Computed values

RuOF2 (C2/c) was studied in DFT-r2SCAN, where its theoretical bandgap equals 0.70 eV.